When a nanosheet of monoclinic BiSbS3 (space group #8) (3 monolayers) is calculated with r2SCAN+rVV10 (remark: doubtful), the valence band maximum below the vacuum level is 6.43 eV. We ran HSE06@PBE on tetragonal Rb4HCl3(110) (space group #123) (d_slab = 16.1 Å) and found that its valence band maximum below the vacuum level is 4.64 eV. When the (100) surface of ZrTiO4 (space group Pmma) (7.8 Å film) is calculated with GGA-PBEsol, the valence band maximum below the vacuum level is 6.72 eV. We ran PBE+D3 on monoclinic Cd4S3Se(010) (space group #8) (d_slab = 8.5 Å) and found that its valence band maximum below the vacuum level is 5.98 eV.